Simulation summary

trigonal Mg₃Zn₃Se₄Te₂ (space group P3m1, #156) | r2SCAN+D3(BJ) (remark: doubtful: it includes the strain energy of another functional's geometry) | ΔH_f -1.02 eV/atom
cubic CoCu₇ (space group Fm3̄m, #225) | PET-OMat-S (machine-learned potential) (remark: not the ground state) | ΔH_f 0.08 eV/atom
CaTiF5 (space group C2/c) | r2SCAN+D3(BJ) | ΔH_f -3.91 eV/atom
orthorhombic Sn₃Si (space group Imm2, #44) | rVV10 (remark: doubtful: it includes the strain energy of another functional's geometry) | ΔH_f 0.15 eV/atom
orthorhombic Co₂InAg₃Cu₄ (space group Amm2, #38) | HSE (remark: doubtful: it includes the strain energy of another functional's geometry) | ΔH_f 0.03 eV/atom
monoclinic Pb₃Sn₂CdS₆ (space group C2/m, #12) | HSE | ΔH_f -0.50 eV/atom
monoclinic Zr₂V₆SiGe₃ (space group C2, #5) | GGA-PBEsol | ΔH_f -0.35 eV/atom
orthorhombic Au₉Li₂Cu (space group Cmmm, #65) | GGA-PBEsol | ΔH_f -0.19 eV/atom